{"compound": "[TiF5(H2O)]²⁻ in aqueous solution", "system": "S = 1/2 state in an octahedral environment", "method": "B3LYP-D4/C-PCM with no outer waters", "minimum titanium-to-fluorine bond distance [Å]": 1.926, "greatest distance from Ti to a bonded F atom [Å]": 2.009, "d(Ti–OH2) [Å]": 2.291}